Computed values

| Crystal | Symmetry | System | Theory | Remark | Result |
|---|---|---|---|---|---|
| HfO₂(001) (monoclinic, hydroxylated, bridging OH at 7.6 nm⁻²) | - | surface O atom (bonded to H and Hf, and to Zr of the adsorbate; 0.4 Å above the adsorbate-free surface's top heavy atom) beside reacted Zr(NMe2)4 (turned into C8H26N4Zr (with H2 from the slab, on O)), surface concentration Γ = 0.95 nm⁻² | r2SCAN on r2SCAN+rVV10 geometries | other products may be lower | Bader atomic charge q(O) in the electronic ground state -1.35 e; final-state Bader charge of O, including the core-hole charge -0.85 e |
| clean (0001) surface of hexagonal La₂O₃ | - | surface O atom (bonded to 3 La, and to Mo of the adsorbate; 0.3 Å above the adsorbate-free surface's top heavy atom) beside intact adsorbed MoO2Cl2, surface concentration Γ = 0.83 nm⁻² | r2SCAN on r2SCAN+rVV10 geometries | - | Bader atomic charge q(O) in the electronic ground state -1.22 e |
| monoclinic ZrO₂ | P2₁/c | La incorporated on the Zr sublattice neighboring Hf incorporated on the Zr sublattice, in the q = -1 charge state | DFT-r2SCAN | - | Bader charge of one O atom 1.0 Å from the defect center -1.35 e; Bader charge of one O atom 2.1 Å from the defect center -1.31 e; Bader charge of one O atom 2.4 Å from the defect center -1.31 e; Bader charge of one O atom 2.5 Å from the defect center -1.30 e; Bader charge of one O atom 2.8 Å from the defect center -1.36 e; mean Bader charge per atom for 2 O atoms lying 3.0 Å from the defect center -1.35 e |